Simulation summary

monoclinic MnCo<sub>3</sub>B<sub>4</sub> [Pm] by PBEsol → heat of formation -0.45 eV/atom